Calculated properties

Calculations on the Al(NH2)2⁻ + H dissociation channel of electron attachment to an isolated AlH(NH2)2 molecule with CCSD(T)//ωB97X-D3(BJ) (remark: not checked against measurements) yield a thermodynamic threshold (T = 0 K) of 2.64 eV.
Calculations on the gas-phase dissociative electron attachment e⁻ + Mo(iPrCp)2H → Mo(iPrCp)H + iPrCp⁻ with r2SCAN-D4//ωB97X-D3(BJ) (remark: not checked against measurements; a ground state's spin is unsure) yield a thermodynamic threshold (T = 0 K) of 3.18 eV.
With B2GP-PLYP-D3(BJ)//ωB97X-D3(BJ), we obtain for the gas-phase dissociative electron attachment e⁻ + GeMe3(NMe2) → GeMe3 + NMe2⁻ (remark: not checked against measurements) a thermodynamic threshold (T = 0 K) of 2.82 eV.
Calculations on the gas-phase dissociative electron attachment e⁻ + MoF5(NHtBu) → MoF5⁻ + NHtBu with ωB97M-V//ωB97X-D3(BJ) (remark: not checked against measurements) yield a thermodynamic threshold (T = 0 K) of -1.36 eV.